Computed values

At the DFT (PBEsol) level, TiPd3 (I4/mmm, No. 139) shows a resistivity at 300 K of a square wire 8 nm wide of 20.1 μΩ cm.

At the DFT (PBEsol) level, LiCu3Zn2 (P-3m1, No. 164) shows a resistivity at 300 K of a square wire 8 nm wide of 13.4 μΩ cm.

At the DFT (PBEsol) level, Zr3Bi (Pm-3n) shows a resistivity at 300 K of a square wire 8 nm wide of 119.1 μΩ cm.

At the DFT (PBEsol) level, Ni2ZrSb (P63/mmc) shows a resistivity at 300 K of a square wire 8 nm wide of 55.8 μΩ cm.